formula & symmetry & theory & result \\
\hline
strontium tin telluride (Sr$_2$SnTe$_3$) & Immm, #71 & r2SCAN+rVV10 & shear modulus 22.8 GPa; elastic modulus 57.4 GPa; ν 0.26; mass per unit volume 5.27 g cm⁻³; K 39.3 GPa; universal anisotropy index A^U 1.9 \\
CaMg2Au4 & I4/mmm & DFT-r2SCAN & ρλ along the worst axis 19.0 ×10⁻¹⁶ Ω m² \\
CsTl(SO$_4$)$_2$ & R$\bar{3}$, #148 & DFT-r2SCAN & convex hull distance ΔE$_{hull}$ 0.0 meV per atom; atomization energy per atom 4.14 eV/atom; mass per unit volume 4.54 g cm⁻³; SOC-corrected formation energy -1.512 eV/atom \\
intermetallic Cu$_{11}$Zn & P2/m, #10 & DFT-r2SCAN & unscreened Drude plasma energy 8.79 eV; minimum unscreened plasma energy over polarizations 8.64 eV; position of the lowest plasmon resonance 10.41 eV; −ε′/ε″ (633 nm) 1.7; solar energy absorption of an opaque layer 18 %; visible light transmission (VLT) through a 10 nm film 42 % \\
potassium lead plutonium oxide (K$_4$PbPu$_3$O$_{12}$) & Im$\bar{3}$m, #229 & DFT-r2SCAN & formation energy from the elements -2.42 eV/atom \\
C$_{10}$H$_8$CdN$_2$O$_2$S$_2$ & P2$_1$/c, #14 & r2SCAN+rVV10 & elastic constant C$_{11}$ 26.1 GPa; elastic constant C$_{12}$ 10.7 GPa; elastic constant C$_{13}$ 7.0 GPa; elastic constant C$_{22}$ 25.9 GPa; elastic constant C$_{23}$ 17.9 GPa; elastic constant C$_{33}$ 31.7 GPa \\
palladium gold selenide (Pd$_4$AuSe) & C2/c, #15 & DFT-r2SCAN & mean Bader charge on palladium atoms 0.05 e; mean Bader charge on gold atoms -0.17 e; mean Bader charge on selenium atoms -0.04 e \\
manganese rhodium germanide (MnRh$_3$Ge$_2$) & P6$_3$/mmc, #194 & DFT-r2SCAN & Rh–Ge nearest-neighbor distance 2.45 Å; Mn–Rh nearest-neighbor distance 2.80 Å \\